Simulation summary

crystal & system & functional & remark & result \\
\hline
second intermediate in the aqueous cleavage of the B-O bond of B(OH)2-OB(OH)2 (a cluster model of B2O3) by acid hydrolysis with H3O⁺ & 3 further explicit waters, etchant at 1 mol/L, associative path; at this point: adduct & B3LYP-D4/C-PCM & - & d(B–O) for the bond to the leaving group 1.563 Å \\
reaction Mo((CH3)3CN)2(N(CH3)2)2* → Mo((CH3)3CN)2(N(CH3)2)* + N(CH3)2* on Mo(110) precovered with 4.6 O per nm² & surface cell area 1.75 nm² & harmonic transition-state theory on optB88-vdW//rev-vdW-DF2 & the same calculation in rev-vdW-DF2 missed its lab check on clean surfaces' barriers; may be too fast, as any rise to the separated fragments isn't counted & log10 of the rate constant of the forward reaction in s⁻¹ at 200 °C 7.3; log10 of the rate constant of the forward reaction in s⁻¹ at 300 °C 8.3; log10 of the rate constant of the forward reaction in s⁻¹ at 400 °C 9.1; log₁₀ of the reaction probability per gas-surface collision at 300 °C, without blocking by the layer 0.0 \\